First-principles data

* MnCdS<sub>2</sub> in I-42d: r2SCAN meta-GGA computed minimum direct band gap 2.115 eV
* AlGaAsSb in Pmm2: HSE06+D3(BJ) (remark: doubtful: the step to a band edge, which was taken from another method's bands, may not hold here) computed minimum direct band gap 1.036 eV